Calculated properties

formula & space group & system & method & result \\
\hline
intermetallic Fe$_4$Al & No. 87 & - & r2SCAN & max. atomic moment 2.69 μ_B; magnetisation μ$_{0M}$ 1.95 T; magnitude of the spin polarization at the Fermi level 49 %; E(lowest non-FM order) − E(FM) 177 meV per magnetic atom \\
intermetallic Mg$_4$Au$_3$In (11$\bar{2}$0) & No. 166 & - & RPBE & E$_{ads}$(H) from RPBE 0.284 eV; E$_{ads}$ of CO (RPBE) -0.15 eV; ΔE(*H) − ΔE(*CO) (GGA-RPBE) 0.44 eV \\
NaSrSnNbO6 & F-43m & - & r2SCAN+rVV10 & ΔH$_f$ -2.65 eV atom⁻¹ \\
intermetallic Pu$_2$Sn & No. 194 & - & r2SCAN & magnetic moment 4.00 μB per atom \\
potassium nickel phosphide (K$_2$NiP$_2$) & No. 63 & - & r2SCANh & computed direct band gap 1.53 eV; ρ 2.71 g/cc; ΔE vs. competing phases -68 meV/atom \\
Ga$_{16}$Al$_{16}$As$_{31}$N (1 0 0) & No. 42 & - & r2SCAN & γ$_{surf}$ 0.78 J/m² \\
HgZnAsBr & No. 51 & - & r2SCAN & computed electronic band gap 1.77 eV \\
calcite LuBO3 & R-3c & - & r2SCAN & bulk modulus K 161 GPa \\
Fe4Co & I4/m & (310) surface & r2SCAN & γ$_{surf}$ 2.63 J/m² \\
Zr2TcAu & Fm-3m & (110) surface, slab: large & r2SCAN & r2SCAN-calculated adsorption energy E$_{ads}$ for CO -2.396 eV \\
niobium rhenium silicide (NbReSi) & No. 189 & (10$\bar{1}$0) face & r2SCAN & vacuum work function 4.49 eV \\
As$_4$Se$_2$S & No. 166 & - & r2SCAN+D4 & elongation of the Wulff shape 1; flatness of the Wulff polyhedron 2.81; largest {hkl} Wulff area fraction 54 %; E$_{form}$ (5 nm NP) -0.009 eV atom⁻¹ \\